DFT results

## rhombohedral ordered Ga1.5Al0.5O3 (R3)
r2SCAN results
total magnetic moment per atom: 0.0 μB/atom

## orthorhombic HfRaSe3 (Pnma)
r²SCAN+rVV10 results
total magnetic moment per atom: 0.0 μB/atom

## ZnBeSe2 (R3m)
HSE06 results
calculated smallest direct gap: 3.46 eV

## GeSiAs2 (R3m), temperature: 300
r²SCAN+D4 results
lattice thermal conductivity along [001] at 300 K obtained by solving the BTE with r2SCAN force constants: 3.23 W/m·K